Calculated properties

[r2SCAN] Hf8C3P2N3 (P-3m1, No. 164): interband ε_2 at 0.5 eV = 79, interband ε_2 at 0.75 eV = 48, interband ε_2 at 1 eV = 31, interband ε_2 at 1.25 eV = 26, interband ε_2 at 1.5 eV = 25, interband ε_2 at 2 eV = 21
[r2SCAN] Ba4BiO6 (R-3c, No. 167): 11 component of the elastic stiffness tensor in Voigt notation = 111 GPa, 12 component of the elastic stiffness tensor in Voigt notation = 55.3 GPa, 13 component of the elastic stiffness tensor in Voigt notation = 50.0 GPa, 33 component of the elastic stiffness tensor in Voigt notation = 172 GPa, 44 component of the elastic stiffness tensor in Voigt notation = 34.0 GPa, 14 component of the elastic stiffness tensor in Voigt notation = 3.5 GPa
[r2SCAN+rVV10] RbLiPuS3 (P21/m): site-resolved magnetic moment (Pu) = 3.99 μ_B
[r2SCAN] GdVO4 (P4/nbm, No. 125): 11 component of the elastic stiffness tensor in Voigt notation = 209 GPa, 12 component of the elastic stiffness tensor in Voigt notation = 99.3 GPa, 13 component of the elastic stiffness tensor in Voigt notation = 116 GPa, 33 component of the elastic stiffness tensor in Voigt notation = 268 GPa, 44 component of the elastic stiffness tensor in Voigt notation = 72.5 GPa, 66 component of the elastic stiffness tensor in Voigt notation = 54.8 GPa